| compound | system | functional | remark | average hop distance along the lowest-barrier percolating path [Å] |
|---|---|---|---|---|
| additional B atom in a-Al60Ti40 | mean over cells | r2SCAN on a learned potential's geometries | a learned potential made the glass | 1.9 |